DFT results

Formula, Symmetry, System, Functional, Work function [eV], observed
lanthanum nickel carbide(010) surface, #38, 6.9 Å thick, vdW-DF-cx, 3.2, -
GePbSn₂(11-20) surface, #156, 9.2 Å thick, LDA, 4.3, -
C₂SiV(11-20) surface, #156, 4.7 Å thick, LDA, 4.9, -
NiAs-type PtBi, P63/mmc, "(11-20) surface, 6.5 Å film", PBE, 4.3, -
1T-palladium ditelluride(11-20) surface, -, 8.1 Å thick, PBEsol, 4.7, -
3R-NbS2, R3m, "sheet, 1 layer", rev-vdW-DF2, 6.3, -
B1 niobium monocarbide(001) surface, -, 9.0 Å thick, PBE, 3.6, NbC (Fm-3m): work function = 4.02 eV (298 K)
CuGaI4, C2/m, "sheet, 1 layer", PBE+D3(BJ), 5.0, -